We ran r2SCAN+rVV10 with HSE06 band edges on tetragonal GeO2(101) on an AlInN2(010) [wurtzite (10-10)] substrate, lattice match 3 and found that its valence band offset (GeO2 relative to AlInN2) is -1.25 eV and its conduction band offset (GeO2 relative to AlInN2) is -0.0135 eV.